Task: estimate the r2SCAN+rVV10 result for cubic CoAl(100) on a tetragonal TiAl(110) substrate, fit 3.
Answer: interfacial work of separation 6.54 J m-2, shortest film–substrate distance 2.49 Å and interfacial contact potential 0.0526 eV

Task: estimate the r2SCAN+rVV10 result for P-31c Ti6O(0001) on F-43m BN(111)B (remark: this method failed a lab check: work of separation).
Answer: interfacial work of separation 4.57 J m-2

Q: What does r2SCAN+rVV10 give for orthorhombic CrB(111) on a fcc Cu(111) substrate?
A: The interfacial work of separation is 3.44 J m-2, the shortest film–substrate distance is 1.97 Å and the interfacial contact potential is 0.177 eV.

Q: What does r2SCAN+rVV10 give for cubic InP(110) on a cubic RuS2(100) substrate, fit 2?
A: The interfacial work of separation is 1.12 J m-2, the shortest film–substrate distance is 2.43 Å and the dipole potential step across the interface is 0.0968 eV.

Q: What does r2SCAN+rVV10 give for Cr(110) on an YTaO4(010) (M′-fergusonite type) substrate (remark: this method failed a lab check: a work of adhesion's change between two substrates)?
A: The interfacial work of separation is 1.57 J m-2, the adhesion work (no more than twice the surface energy of the metal) is 1.57 J m-2 and the θ_c is 120 deg.

Q: What does r2SCAN+rVV10 give for cubic CoSi2(110) on a half-Heusler HoNiSb(110) substrate (remark: this method failed a lab check: work of separation)?
A: The interfacial work of separation is 2.53 J m-2.

Task: estimate the r2SCAN+rVV10 result for I4/mmm In(110) on I4/m Hf5Te4(110).
Answer: interfacial work of separation 0.976 J m-2, shortest film–substrate distance 3.01 Å and interfacial contact potential 0.637 eV

Task: estimate the r2SCAN+rVV10 result for C2/m As2Te3(100) on P4/nmm ThOSe(001).
Answer: interfacial work of separation 0.316 J m-2, shortest film–substrate distance 3.33 Å and dipole potential step across the interface -0.480 eV